DFT results

1. AsGaInP (P1, no. 1): DFT-PBE density 4.827 g/cm³, mean distance to the nearest neighbour 2.475 Å, lattice constant a 7.938 Å, lattice constant b 7.941 Å, lattice constant c 8.256 Å
2. Ag₂PbSe₄Sn (I4̄, no. 82), +3.38% shear strain between [110] and [001]: HSE06@PBE calculated smallest direct gap 1.688 eV
3. TaNb3N4 (P-6m2), +0.75% biaxial strain in the (0001) plane: PET-OMAD-S (machine-learned potential) energy relative to the unstrained cell 2.290 meV/atom, mean in-plane stress, positive in tension 4.515 GPa
4. Ge₄Si₃Sn (Cm, no. 8), -1.5% biaxial strain in the (100) plane: DFT-r2SCAN volume 22.5 Å³ per atom